{"formula": "MgCu2GeSeTe3", "sg": "Cm", "xc": "r2SCAN", "crystal density [g/cc]": 5.293, "⟨d_NN⟩ [angstrom]": 2.504, "unit cell dimension a [angstrom]": 8.565, "lattice parameter b [angstrom]": 8.571, "c [angstrom]": 7.227, "angle β between the conventional lattice vectors a and c [degrees]": 125.8}